Computed values

At the RPBE//r2SCAN+rVV10 level, the reaction Cu* + I* + HNMe2(g) → Cu vacancy + Cu(NMe2)(g) + HI(g) at a top Cu atom (originally bonded to 3 I) on (110)-oriented CuI surface (cell area 1.52 nm²) (remark: r2SCAN+rVV10 missed its lab check on which materials etch; includes a rearrangement of the surface; the vacancy's form may be peculiar to r2SCAN+rVV10) shows an overall reaction energy, normalised to the number of atoms removed of 3.58 eV.
According to r2SCAN+rVV10, SiBr₄ adsorbed on bare TiSi₂(001), Strukturbericht type C54 (molecularly adsorbed at 0.64 per nm²) (remark: not checked against measurements; partly dissociated, with a bond stretched by over 18%; the thin slab distorts; the surface is metastable, as it has a lower form; at best metastable, as a reacted form is lower in r2SCAN+rVV10) has a binding energy to the surface (negative if bound) of -2.98 eV.
According to RPBE ΔSCF on r2SCAN+rVV10 geometries, a surface W atom (bonded to 10 W, and to C of the adsorbate; 0.1 Å above the adsorbate-free surface's top heavy atom; one of 3 alike) beside reacted CoCp(CO)2 (split into C6H5CoO (on W) and CO (on W)) on bare W(110) (coverage 0.88 per nm²) (remark: its lab check passed, but had no case like this; other products may be lower) has a BE(W 4f7/2) relative to the Fermi edge with single-line experimental calibration of 31.01 eV and a W 4f7/2 BE shift from the substrate signal of -0.38 eV.
At the DFT-LDA level, a 5-layer stack of BN in Ab Bc Ca Ac Ba stacking (sites lettered from the bottom, anions in capitals) (remark: not checked against measurements) shows a lattice parameter fixed to that of the isolated monolayer of 2.489 Å, a dipole potential step (upper vacuum relative to lower vacuum) of 147.5 mV and an OOP 2D polarization (positive when pointing up) of 1.306 pC/m.
According to r2SCAN+rVV10//rev-vdW-DF2, the elementary step COOH* + * → CO* + OH* on Si-terminated TaSi₂(10-12) (remark: not checked against measurements) has an energy of reaction with all species adsorbed separately of -0.95 eV.
At the r2SCAN meta-GGA level, Siᵢ in beta-Si₃N₄ (charge -1, Cs symmetry, atom: the defect's Si, with 1 N and 2 Si as neighbours) shows a maximum eigenvalue of the atom's 3×3 on-site Hessian block (all other atoms frozen) of 16.1 eV/Å², a self-force constant along the middle principal axis with the rest of the lattice frozen of 10.2 eV/Å² and a self-force constant along the softest principal axis with the rest of the lattice frozen of 2.98 eV/Å².
According to DLPNO-CCSD(T)/CBS//B3LYP-D4 plus ωB97M-V/SMD solvation, Si–H bond cleavage in SiH₂F-H by H2O in aqueous solution (associative mechanism, in pure water, 3 extra water molecules treated explicitly) (remark: this method missed its lab check) has a Gibbs free energy of activation ΔG‡ at 25 °C for the greatest climb from the reactants or any previously reached minimum of 83.7 kJ mol⁻¹ and a log10 of the Eyring rate constant per bond (s⁻¹) in pure water at 25 °C of -1.9.
At the harmonic transition-state theory on RPBE//rev-vdW-DF2 level, SiH₃SiH₂* dissociation into SiH₃* and SiH₂* on Mo(111) shows a log10 k_fwd (s⁻¹) at 200 °C of 10.6, a log10 k_fwd (s⁻¹) at 300 °C of 10.9, a log10 k_fwd (s⁻¹) at 400 °C of 11.1 and a log10(k_rev/s⁻¹) at 300 °C, per site at unit coverages of -4.1.
At the spin-polarized r2SCAN+rVV10 on geometries relaxed without spin level, a short-circuited Pt(111)/wurtzite Al₀.₆₇Sc₀.₃₃N(0001)/Pt(111) capacitor (8 cation planes thick, ordered alloy with zigzag chains of the rarer cation, at -2% biaxial strain, fcc Pt strained to fit the film, abrupt single-domain model) (remark: the same calculation in HSE06 missed its lab check) shows an n-type SBH (polarization away from the interface) of 2.08 eV, an n-type Schottky barrier with polarisation pointing towards the interface of 2.49 eV, a hole SBH at the interface on the tail side of the polarization vector of 1.52 eV and a hole barrier height for polarization directed toward the interface of 1.11 eV.
At the ωB97M-V//ωB97X-D3(BJ) level, gaseous WHF4⁻ (anion of: tetrafluorohydridotungsten) shows a multiplicity of the electronic ground state of 3.
At the r2SCAN meta-GGA level, one sulfur atom captured by a single vacancy in Pd (Fm-3m, #225) (remark: not checked against measurements; run without spin, though r2SCAN would give the crystal moments) shows a log10 of the vacancy-to-host-atom ratio at which half of the sulfur is trapped at 100 °C of -19.5, a log10 of the vacancy-to-host-atom ratio at which half of the sulfur is trapped at 400 °C of -11.6 and a log10 of the vacancy-to-host-atom ratio at which half of the sulfur is trapped at 800 °C of -7.9.
According to harmonic transition-state theory on optB88-vdW//rev-vdW-DF2, the surface reaction SiHI_ads → SiH_ads + I_ads on CoSi(100), Co/Si termination (remark: the same calculation in rev-vdW-DF2 missed its lab check on barriers; a bond is so stretched that an adsorbate may be little more than its pieces) has a log10 k_fwd (s⁻¹) at 200 °C of 9.7, a log10 k_fwd (s⁻¹) at 300 °C of 10.1 and a log10 k_fwd (s⁻¹) at 400 °C of 10.4.